Computed values

Compound	System	Method	Remark	Result
hydroxylated hexagonal La₂O₃(0001) (10.0 OH/nm²)	surface O atom (bonded to 3 La, and to Zr of the adsorbate; 0.1 Å below the adsorbate-free surface's top heavy atom) beside the adsorbed product of the step O-H* + O-Zr(C5H5)(NMe2)2* → (O)2Zr(C5H5)(NMe2)* + HNMe2 (earlier: ZrCp(NMe2)3 binds at O-H and loses NMe2 as HNMe2), coverage 0.83 per nm²	PBEsol ΔSCF on r²SCAN+rVV10 geometries	its lab check passed, but had no case like this; one of several forms of this termination; the surface is metastable, as it has a lower form; the substrate's O line converged slowly; the product may have lower forms; a little less sure, as it converged slowly	core-level O 1s binding-energy shift (relative to the substrate's own line) 0.48 eV
amorphous oxide of In and Zn in the atomic ratio 1:5	O atom (of a hydroxyl; neighbours Zn at 2.03 Å (which has 4 O), In at 2.24 Å (6 O), In at 2.26 Å (5 O); H at 1.011 Å; 1.01 Å from the defect) at interstitial H (charge +1; as a hydroxyl; nearest metals Zn at 2.3 Å, Zn at 2.4 Å, In at 2.5 Å, In at 2.7 Å and Zn at 2.9 Å)	LAK ΔSCF on r²SCAN geometries	a learned potential made the glass; without the cell's charged background, about 0.2 eV higher per unit of positive charge	core-level O 1s binding-energy shift (relative to its element's mean in the defect-free film) 1.29 eV
SiO₂/Si(001) (model 3)	O atom (bonded to 2 Si at 1.65 to 1.68 Å with an angle of 129°; 4.0 Å from the defect's centre; 0.1 Å into the Si from the interface) at a Si vacancy (charge -2; 3.4 Å into the Si from the interface) in a stack	HSE06 ΔSCF	atoms' shifts narrowly missed their lab check; one small model of the interface	core-level O 1s binding-energy shift (relative to the same atom without the defect) -1.27 eV
amorphous indium gallium zinc oxide with an atomic ratio of In:Ga:Zn = 2:1:3	O atom (neighbours Zn at 1.93 Å (which has 4 O), Zn at 2.01 Å (3 O), Ga at 2.02 Å (4 O), Zn at 2.02 Å (4 O); 2.64 Å from the defect) at an O vacancy (charge 0; the missing O was bonded to 2 In, 1 Ga and 1 Zn; nearest metals In at 1.7 Å, Zn at 1.9 Å, Ga at 2.1 Å, In at 2.7 Å and Zn at 3.7 Å)	HSE06 ΔSCF on r²SCAN geometries	not checked against measurements; a learned potential made the glass	core-level O 1s binding-energy shift (relative to its element's mean in the defect-free film) -0.02 eV
amorphous In-Ga oxide (In:Ga = 1:2)	O atom (neighbours Ga at 1.88 Å (which has 5 O), In at 2.06 Å (6 O), In at 2.17 Å (6 O); 3.12 Å from the defect) at an O vacancy (charge 0; the missing O was bonded to 3 Ga; nearest metals Ga at 1.5 Å, Ga at 1.5 Å, Ga at 2.4 Å, Ga at 3.0 Å and Ga at 3.0 Å)	r²SCAN ΔSCF	not checked against measurements; a learned potential made the glass	core-level O 1s binding-energy shift (relative to its element's mean in the defect-free film) -0.93 eV
bilayer of a-HfO₂ on top of a-InGaZn₄O₇	O atom (bonded to 3 Hf at 2.04 to 2.21 Å; 1.8 Å into the amorphous HfO2 from the interface) in a stack	HSE06 ΔSCF	atoms' shifts narrowly missed their lab check; one small model of the interface	core-level O 1s binding-energy shift (relative to the mean line inside the amorphous HfO2) 0.08 eV
bare GaN (101̄0) substrate	O atom (bonded to C, and to Ga of the surface) of intact adsorbed acetylacetone (enol), coverage 1.01 per nm²	r²SCAN ΔSCF on r²SCAN+rVV10 geometries	not checked against measurements; at best metastable, as a reacted form is lower	core-level O 1s binding-energy shift (relative to O bonded to C in gaseous Hacac) -0.46 eV; initial-state part of the O 1s shift (relative to O bonded to C in gaseous Hacac) 1.05 eV; final-state (screening) part of the O 1s shift (relative to O bonded to C in gaseous Hacac) -1.51 eV
pristine Ti(0001)	O atom (in C3H7O; bonded to C, and to 3 Ti of the surface) of reacted iPrOH (split into C3H7O (on Ti) and H (on Ti)), coverage 0.84 per nm²	r²SCAN ΔSCF on r²SCAN+rVV10 geometries	not checked against measurements; other products may be lower	core-level O 1s binding-energy shift (relative to O bonded to H and C in gaseous iPrOH, after adding the adsorbate-free surface's work function) -1.71 eV; initial-state part of the O 1s shift (relative to O bonded to H and C in gaseous iPrOH, after adding the adsorbate-free surface's work function) 2.23 eV; final-state (screening) part of the O 1s shift (relative to O bonded to H and C in gaseous iPrOH, after adding the adsorbate-free surface's work function) -3.94 eV